First-principles data

When Ni3GeS5 (space group P21/m) is calculated with r2SCAN+rVV10, the largest atomic moment is 1.39 μB and the magnetisation is 0.04 T.

When Fe₇SiO₁₂ (space group Fdd2, no. 43) is calculated with r2SCAN+U (remark: the magnetic order is undecided), the largest atomic moment is 3.95 μB, the magnetisation is 0.22 T and the lead of parallel spins over the best other order is -136 meV per magnetic atom.

We ran DFT-r2SCAN on Li₂Cu₂O₃ (space group P2/m, no. 10) and found that its largest atomic moment is 0.52 μB and its magnetisation is 0.00 T.

When Y₄InN₅ (space group P3m1, no. 156) is calculated with DFT-r2SCAN, the largest atomic moment is 0.25 μB, the magnetisation is 0.01 T, the size of the spin polarisation at Fermi level is 61 % and the lead of parallel spins over the best other order is 6 meV per magnetic atom.

We ran DFT-r2SCAN on GaTiN₂ (space group P3m1, no. 156) (remark: the magnetic order is undecided) and found that its largest atomic moment is 0.21 μB, its magnetisation is 0.01 T, its size of the spin polarisation at Fermi level is 1 % and its lead of parallel spins over the best other order is 2 meV per magnetic atom.

When MnAlOsO₆ (space group P4̄2₁m, no. 113) is calculated with DFT-r2SCAN, the largest atomic moment is 2.39 μB, the magnetisation is 0.00 T and the lead of parallel spins over the best other order is -121 meV per magnetic atom.

When InVO₃ (space group P4mm, no. 99) is calculated with r2SCAN+U, the largest atomic moment is 0.78 μB, the magnetisation is 0.00 T, the size of the spin polarisation at Fermi level is 0.00 % and the lead of parallel spins over the best other order is -45 meV per magnetic atom.

We ran r2SCAN+U on Cd₃Mn₅O₈ (space group I4̄3m, no. 217) and found that its largest atomic moment is 4.03 μB, its magnetisation is 0.00 T and its lead of parallel spins over the best other order is -81 meV per magnetic atom.

We ran DFT-r2SCAN on CoNiGe (space group P6₃/mmc, no. 194) and found that its largest atomic moment is 1.08 μB, its magnetisation is 0.00 T, its size of the spin polarisation at Fermi level is 0.00 % and its lead of parallel spins over the best other order is -24 meV per magnetic atom.

When SrHf₂CoP₄ (space group P2₁/m, no. 11) is calculated with DFT-r2SCAN (remark: the magnetic order is undecided), the largest atomic moment is 0.47 μB, the magnetisation is 0.03 T, the size of the spin polarisation at Fermi level is 3 % and the lead of parallel spins over the best other order is 0.0 meV per magnetic atom.

We ran DFT-r2SCAN on KNaTc2O6 (space group P4/mmm) and found that its largest atomic moment is 0.69 μB, its magnetisation is 0.00 T, its size of the spin polarisation at Fermi level is 0.00 % and its lead of parallel spins over the best other order is -30 meV per magnetic atom.

When HfFe₄Al₈ (space group I4/mmm, no. 139) is calculated with DFT-r2SCAN, the largest atomic moment is 1.84 μB, the magnetisation is 0.40 T, the size of the spin polarisation at Fermi level is 16 % and the lead of parallel spins over the best other order is 9 meV per magnetic atom.